First-principles data

1. CdMg<sub>2</sub>O<sub>3</sub> [P3m1, No. 156]: r²SCAN lowest optical phonon at the zone centre (negative if imaginary) 65.76 cm⁻¹
2. Zr<sub>4</sub>Ta<sub>4</sub>ZnAu<sub>3</sub> [I4mm, No. 107]: GGA-PBEsol lowest optical phonon at the zone centre (negative if imaginary) 55.98 cm⁻¹
3. HgSnN<sub>2</sub> [I-42d, No. 122]: PBEsol+SOC lowest optical phonon at the zone centre (negative if imaginary) 54.54 cm⁻¹
4. ordered ZrAuGa<sub>0.5</sub>Al<sub>0.5</sub> [P-6m2, No. 187]: GGA-PBEsol lowest optical phonon at the zone centre (negative if imaginary) -61.21 cm⁻¹
5. Cs<sub>2</sub>SnCl<sub>2</sub>I<sub>2</sub> [I4/mmm, No. 139]: r²SCAN lowest optical phonon at the zone centre (negative if imaginary) -67.32 cm⁻¹, mean electronic relative permittivity 3.898, long-wavelength refractive index (mean over directions) 1.974
6. HfZrSnSe6 [P312], -0.5% biaxial strain in the (0001) plane: r²SCAN+D3(BJ) lowest optical phonon at the zone centre (negative if imaginary) 43.30 cm⁻¹
7. Zn<sub>2</sub>VO<sub>4</sub> [C2/m, No. 12]: GGA-PBEsol lowest optical phonon at the zone centre (negative if imaginary) 77.66 cm⁻¹
8. Sb<sub>3</sub>Se<sub>2</sub> [R-3m, No. 166]: r²SCAN lowest optical phonon at the zone centre (negative if imaginary) 29.89 cm⁻¹
9. alpha-PbO2-type germanium(IV) oxide [Pbcn, No. 60]: GGA-PBEsol lowest optical phonon at the zone centre (negative if imaginary) 189.2 cm⁻¹
10. V3Ni2 [I4/mmm], +2% uniaxial strain along [001]: r²SCAN lowest optical phonon at the zone centre (negative if imaginary) 113.7 cm⁻¹
11. skippenite (Bi<sub>2</sub>Se<sub>2</sub>Te), +1.5% isotropic strain within the (0001) plane: r²SCAN+D3(BJ) lowest optical phonon at the zone centre (negative if imaginary) 41.39 cm⁻¹
12. Au2AgIn [I-4m2]: GGA-PBEsol lowest optical phonon at the zone centre (negative if imaginary) 70.41 cm⁻¹, resistivity from phonons at 300 K (in the basal plane) 7.407 μΩ cm, resistivity from phonons at 300 K (along c) 9.446 μΩ cm, electron-phonon coupling constant λ 0.377, electrons' mean free path at 300 K 13.31 nm
13. Y<sub>2</sub>NiSi [Amm2, No. 38], same cell size and shape as Y<sub>2</sub>IrSi: HSE06 lowest optical phonon at the zone centre (negative if imaginary) 112.4 cm⁻¹
14. InAl<sub>6</sub>P<sub>6</sub>As [R3m, No. 160], same cell size and shape as GaAl<sub>6</sub>P<sub>6</sub>As: PET-MAD-S 1.6 (machine-learned potential) lowest optical phonon at the zone centre (negative if imaginary) 41.56 cm⁻¹
15. RbIrSe<sub>2</sub> [R-3m, No. 166], same cell size and shape as KIrSe<sub>2</sub>: r²SCAN lowest optical phonon at the zone centre (negative if imaginary) 85.55 cm⁻¹
16. NaLiTe [P-62m]: MACE-MPA-0 (machine-learned potential) lowest optical phonon at the zone centre (negative if imaginary) 68.54 cm⁻¹
17. ordered Hg<sub>0.5</sub>Zn<sub>0.5</sub>Te [I-42d, No. 122], 1.5 GPa: HISS lowest optical phonon at the zone centre (negative if imaginary) 32.19 cm⁻¹
18. TiMo<sub>3</sub>CN<sub>3</sub> [P3m1, No. 156]: GGA-PBEsol lowest optical phonon at the zone centre (negative if imaginary) 138.4 cm⁻¹, resistivity from phonons at 300 K (in the basal plane) 47.84 μΩ cm, resistivity from phonons at 300 K (along c) 210.6 μΩ cm, electron-phonon coupling constant λ 0.718, electrons' mean free path at 300 K 2.173 nm
19. α-divanadium pentoxide, -0.5% isotropic strain within the (001) plane: GGA-PBEsol lowest optical phonon at the zone centre (negative if imaginary) 63.15 cm⁻¹, mean electronic relative permittivity 5.366, long-wavelength refractive index (mean over directions) 2.317 [experimental value: unstrained V2O5 (Pmmn): electronic permittivity = 4, refractive index = 2.42]
20. LaAg<sub>2</sub>InO<sub>4</sub> [P-3m1, No. 164]: SevenNet-0 (machine-learned potential) lowest optical phonon at the zone centre (negative if imaginary) 20.46 cm⁻¹
21. ordered Sc<sub>0.25</sub>Ga<sub>0.25</sub>Al<sub>0.5</sub>N [P3m1, No. 156], -0.5% strain applied along the [0001] axis: r²SCAN lowest optical phonon at the zone centre (negative if imaginary) 118.0 cm⁻¹, mean lattice thermal conductivity at 300 K 72.96 W/(m K), lattice thermal conductivity across the c axis at 300 K 92.72 W/(m K), lattice thermal conductivity along the c axis at 300 K 33.45 W/(m K), mean lattice thermal conductivity at 300 K with a single isotope of each element 74.60 W/(m K)
22. Sr3SSe2 [Immm]: PET-OMAD-S (machine-learned potential) lowest optical phonon at the zone centre (negative if imaginary) 88.13 cm⁻¹
23. Ta<sub>2</sub>IrAl<sub>3</sub> [P6<sub>3</sub>/mmc, No. 194]: HSE06 lowest optical phonon at the zone centre (negative if imaginary) 39.34 cm⁻¹
24. CsNaOsO4 [I-4]: GGA-PBEsol lowest optical phonon at the zone centre (negative if imaginary) 69.68 cm⁻¹
25. Al<sub>2</sub>ZrO<sub>5</sub> [Cmcm, No. 63], -0.5% isotropic strain within the (001) plane: GGA-PBEsol lowest optical phonon at the zone centre (negative if imaginary) 55.31 cm⁻¹, mean electronic relative permittivity 3.703, long-wavelength refractive index (mean over directions) 1.924
26. T′-La2CuO4 [I4/mmm]: PET-OMat-S (machine-learned potential) lowest optical phonon at the zone centre (negative if imaginary) 114.1 cm⁻¹
27. Hg<sub>3</sub>As<sub>2</sub>I<sub>2</sub> [P-1, No. 2], same cell size and shape as Hg<sub>3</sub>Sb<sub>2</sub>I<sub>2</sub>: rVV10 (remark: doubtful: it relaxed to a cell whose proportions differ from the given one's by over 8%) lowest optical phonon at the zone centre (negative if imaginary) 21.82 cm⁻¹
28. ordered Mg<sub>0.25</sub>Zn<sub>0.75</sub>ZrRh [I4mm, No. 107]: GGA-PBEsol lowest optical phonon at the zone centre (negative if imaginary) 59.90 cm⁻¹
29. ordered Cd<sub>0.25</sub>Zn<sub>0.75</sub>Se<sub>0.5</sub>Te<sub>0.5</sub> [R3m, No. 160], +2.25% strain applied along the [11-20] axis: r²SCAN lowest optical phonon at the zone centre (negative if imaginary) 28.21 cm⁻¹
30. 3R graphite (carbon): rev-vdW-DF2 lowest optical phonon at the zone centre (negative if imaginary) 854.9 cm⁻¹
31. CsLi<sub>2</sub>As [Pmmn, No. 59]: PET-OMat-S (machine-learned potential) lowest optical phonon at the zone centre (negative if imaginary) -31.87 cm⁻¹
32. PbZn<sub>3</sub>S<sub>4</sub> [P-43m, No. 215]: HSE06 lowest optical phonon at the zone centre (negative if imaginary) 59.23 cm⁻¹